DFT results

Task: estimate the r2SCAN+rVV10 result for GeH4 on Ge(100)-(2×1) with each dimer atom capped by a single H (non-dissociative adsorption, θ = 0.78 nm⁻²).
Answer: shortest nonbonded distance from adsorbate Ge to surface H 3.05 Å and largest change in Ge-H bond length on adsorption 0.006 Å